KFePdO4 [P2/m] was studied in r²SCAN+U, where its mean Bader atomic volume of potassium equals 18.8 Å3, its mean Bader atomic volume of iron equals 7.9 Å3, its mean Bader atomic volume of palladium equals 11.3 Å3 and its mean Bader atomic volume of oxygen equals 13.9 Å3.
Within r²SCAN+rVV10, C21H14N2O3 [P-1] is found to have a mean Bader atomic volume of carbon of 9.8 Å3, a mean Bader atomic volume of hydrogen of 6.3 Å3, a mean Bader atomic volume of oxygen of 15.7 Å3 and a mean Bader atomic volume of nitrogen of 13.2 Å3.
Within r2SCAN, B6Ir11Mg6 [Pmmm] is found to have a mean Bader atomic volume of magnesium of 5.1 Å3, a mean Bader atomic volume of iridium of 20.1 Å3 and a mean Bader atomic volume of boron of 6.6 Å3.
Within r2SCAN, Sr5AgIn4 [P4/mmm] is found to have a mean Bader atomic volume of strontium of 21.9 Å3, a mean Bader atomic volume of silver of 40.0 Å3 and a mean Bader atomic volume of indium of 44.4 Å3.
Within r2SCAN, Ba3Zn2Ga3 [Cmcm] is found to have a mean Bader atomic volume of barium of 30.7 Å3, a mean Bader atomic volume of zinc of 22.8 Å3 and a mean Bader atomic volume of gallium of 30.5 Å3.
Within r2SCAN, La6O12Rh [R-3] is found to have a mean Bader atomic volume of lanthanum of 18.9 Å3, a mean Bader atomic volume of rhodium of 10.2 Å3 and a mean Bader atomic volume of oxygen of 15.0 Å3.
Within r2SCAN, ordered Mg0.25Zn0.75F2 [Cm] is found to have a mean Bader atomic volume of magnesium of 4.6 Å3, a mean Bader atomic volume of zinc of 9.1 Å3 and a mean Bader atomic volume of fluorine of 14.9 Å3.
Pd9Sn2Te [P4/mmm] was studied in r2SCAN, where its mean Bader atomic volume of palladium equals 16.1 Å3, its mean Bader atomic volume of tin equals 15.5 Å3 and its mean Bader atomic volume of tellurium equals 19.4 Å3.
Within r2SCAN, LaO2SbSe [Cmcm] is found to have a mean Bader atomic volume of lanthanum of 19.2 Å3, a mean Bader atomic volume of antimony of 17.1 Å3, a mean Bader atomic volume of oxygen of 12.8 Å3 and a mean Bader atomic volume of selenium of 30.4 Å3.
GaMgS4Sc [Pnma] was studied in r2SCAN, where its mean Bader atomic volume of magnesium equals 6.0 Å3, its mean Bader atomic volume of scandium equals 10.0 Å3, its mean Bader atomic volume of gallium equals 12.3 Å3 and its mean Bader atomic volume of sulfur equals 29.4 Å3.
Within r2SCAN, CuF5Rb2 [P4/mmm] is found to have a mean Bader atomic volume of rubidium of 24.8 Å3, a mean Bader atomic volume of copper of 6.9 Å3 and a mean Bader atomic volume of fluorine of 14.9 Å3.
Ti3Pd4As4 [Pm] was studied in r2SCAN, where its mean Bader atomic volume of titanium equals 10.6 Å3, its mean Bader atomic volume of palladium equals 17.8 Å3 and its mean Bader atomic volume of arsenic equals 20.2 Å3.